According to r2SCAN+rVV10, lead cerium chloride (PbCe₂Cl₂) (space group P3̄m1, No. 164) has a nearest-neighbour bond length d(Ce–Cl) of 2.96 Å and a nearest-neighbour bond length d(Pb–Ce) of 3.23 Å.
According to DFT (r2SCAN), Zn4Ga4Al3 (space group P-1) has a nearest-neighbour bond length d(Zn–Ga) of 2.58 Å and a nearest-neighbour bond length d(Zn–Al) of 2.67 Å.